At the r²SCAN level, neutral V_Ga in triclinic InGa₇O₁₂ in P1̄ (under Ga-rich conditions, 2i site with fractional coordinates 0.42, 0.41, 0.79) shows a ΔEf without atomic relaxation of 10.28 eV and a ΔM_tot of 1 μB.